## ordered YTe₀.₅Se₀.₅ [R3m, No. 160], +0.75% uniaxial strain along [11-20]
HSE12s results
density of states within about 0.2 eV of the Fermi level: 0.115 states/eV per atom
energy relative to the unstrained cell: 0.417 meV/atom
uniaxial stress, positive in tension: 0.673 GPa

## strontium aluminum fluoride SrAlF₆ [Fm3̄m, No. 225], +1.2% biaxial strain in the (001) plane
PBEsol results
density of states within about 0.2 eV of the Fermi level: 1.667 states/eV per atom
energy relative to the unstrained cell: 2.196 meV/atom
mean in-plane stress, positive in tension: 1.456 GPa